Calculated properties

monoclinic ZrO2(010) between TiN(001) electrodes, Ti atom (bonded to 5 N at 2.08 to 2.14 Å and 1 O at 2.09 Å; bonded to the added O; 2.1 Å into the electrode from the electrode's outer plane) at O on N's site (in the electrode's outer plane) in a stack by LAK ΔSCF on r2SCAN geometries (remark: atoms' shifts narrowly missed their lab check; one small model of the interface; the stack has a lower, rebuilt form; the stack's own moments are left out) => Ti 2p3/2 BE (vs. E<sub>F</sub>, calibrated to one measured line) 454.94 eV, Ti 2p BE shift vs. the mean BE inside the defect-free electrode -0.06 eV
pristine Ti(0001), surface Ti atom (bonded to 9 Ti, and to O of the adsorbate; level with the adsorbate-free surface's top heavy atom; one of 6 alike) beside reacted RuO4 (split into ORu (on Ti) and 3 × O (on Ti)), coverage = 0.84/nm2 by PBEsol ΔSCF on r2SCAN+rVV10 geometries (remark: its lab check passed, but had no case like this; other products may be lower) => Ti 2p3/2 binding energy (referenced to the Fermi level, calibrated to one measured line) 453.88 eV, titanium 2p3/2 core-electron binding energy shift (ΔCEBE) from the same level in the substrate 0.14 eV
bare TiN(100), surface Ti atom (bonded to 5 N, and to C of the adsorbate; 0.1 Å above the adsorbate-free surface's top heavy atom) beside the adsorbed product of the step AlEt3 → AlEt2* + Et*, coverage 0.86 per nm² by r2SCAN ΔSCF on r2SCAN+rVV10 geometries (remark: its lab check passed, but had no case like this; its calibration, in a metal, may not carry over; the product may have lower forms) => Ti 2p3/2 binding energy (referenced to the Fermi level, calibrated to one measured line) 455.08 eV
clean C54-TiSi<sub>2</sub>(001), surface Ti atom (bonded to 8 Si, and to F of the adsorbate; level with the adsorbate-free surface's top heavy atom) beside intact adsorbed CF3, coverage = 0.64/nm2 by PBEsol ΔSCF on r2SCAN+rVV10 geometries (remark: its lab check passed, but had no case like this; the thin slab distorts; the surface is metastable, as it has a lower form; its calibration, in a metal, may not carry over) => Ti 2p3/2 binding energy (referenced to the Fermi level, calibrated to one measured line) 453.91 eV
hydroxylated anatase TiO<sub>2</sub>(001) surface (4.7 terminal OH/nm²), surface Ti atom (bonded to 4 O, and to O of the adsorbate; 1.5 Å below the adsorbate-free surface's top heavy atom) beside the adsorbed product of the step OH* + EtOH → OEt* + H2O, coverage = 0.78/nm2 by HSE06 ΔSCF on r2SCAN+rVV10 geometries (remark: the real surface's full reconstruction is left out; its calibration, in a metal, may not carry over; the product may have lower forms; less sure for a transition metal in a compound) => Ti 2p3/2 core ionization energy (relative to the vacuum level of the surface with no adsorbate, calibrated using one experimental peak) 463.41 eV
TiN(001)/a-Ta<sub>2</sub>O<sub>5</sub>/TiN(001) stack with 5.2 extra O atoms per nm², Ti atom (bonded to 5 N at 1.93 to 2.13 Å; 2.2 Å from the defect's centre; in the electrode's outer plane) at an O vacancy (1.9 Å into the amorphous Ta2O5 from the electrode's outer plane) in a stack by r2SCAN ΔSCF (remark: atoms' shifts narrowly missed their lab check; one small model of the interface; a lower structure may be missing) => Ti 2p3/2 BE (vs. E<sub>F</sub>, calibrated to one measured line) 455.59 eV, Ti 2p BE shift vs. the mean BE inside the defect-free electrode 0.54 eV
hydroxylated wurtzite ZnO(0001) (5.6 bridging OH/nm²), Ti atom (in C9H21O3Ti; bonded to 3 O, and to 2 O of the surface) of the adsorbed product of the step O-H* + Ti(OiPr)4 → O-Ti(OiPr)3* + iPrOH, coverage = 0.92/nm2 by HSE06 ΔSCF on r2SCAN+rVV10 geometries (remark: its lab check passed, but had no case like this; the slab has an unscreened polarization field; the slab's own field lowers the top's lines by roughly 0.2 eV against the substrate's; its calibration, in a metal, may not carry over; the product may have lower forms; less sure for a transition metal in a compound) => Ti 2p3/2 core ionization energy (relative to the vacuum level of the surface with no adsorbate, calibrated using one experimental peak) 459.70 eV